We ran r2SCAN+rVV10 on NbSe [P-1, triclinic] (treated as non-magnetic) and found that its enthalpy of formation is -0.9 eV/atom.
We ran r²SCAN on HfMo2Mn [C2] and found that its calculated electronic band gap is 0.0 eV.
When Li4HgNiO3 [P4/mmm] is calculated with r²SCAN, the bulk modulus B is 91 GPa.
When Ti<sub>3</sub>AlP<sub>4</sub> [P-6m2, hexagonal] is calculated with r2SCAN+rVV10, the atomic volume is 15 A^3/atom.
When Cu2AtI [I-42d] is calculated with r²SCAN, the atomic volume is 29 A^3/atom.
We ran r²SCAN on YMnCo2B2 [P6/mmm] and found that its bulk modulus B is 178 GPa.
When La<sub>2</sub>AlCr<sub>2</sub>N<sub>5</sub> [P-1, triclinic] is calculated with r²SCAN, the enthalpy of formation is -1.2 eV/atom.
When ZrNbMoS<sub>5</sub> [Cmcm, orthorhombic] is calculated with r2SCAN+rVV10, the ρ<sub>calc</sub> is 4.90 g/cm3, the signed distance to the hull of all other phases (positive above) is 32 meV per atom and the cohesive energy E<sub>c</sub> is 5.63 eV/atom.
We ran derived from G₀W₀@HSE06 on YRhW<sub>3</sub>O<sub>12</sub> [R-3, rhombohedral] (start: HSE06) and found that its G₀W₀ quasiparticle gap opening relative to HSE06 is 0.95 eV.
We ran r2SCAN+U on La<sub>2</sub>CuTcO<sub>6</sub> [P2<sub>1</sub>/c, monoclinic] and found that its largest site-resolved magnetic moment is 1.59 μ_B and its saturation magnetic polarisation J<sub>s</sub> is 0.18 T.
We ran r²SCAN on MgMoO [P4/mmm] and found that its ρ<sub>calc</sub> is 6.40 g/cm3, its signed distance to the hull of all other phases (positive above) is 230 meV per atom, its cohesive energy E<sub>c</sub> is 5.15 eV/atom and its electronic density of states at the Fermi level N(E<sub>F</sub>) is 0.28 per eV per atom.
We ran r²SCAN on BaSeO<sub>2</sub>(SO<sub>4</sub>) [P2<sub>1</sub>, monoclinic] and found that its atomic volume is 17 A^3/atom.